First-principles data

We ran r²SCAN on interstitial Ar in HfO2 (Pca21) (remark: this charge state isn't settled) and found that its distance from the Ar atom to its nearest neighbour, Hf (charge +4) is 2.44 Å.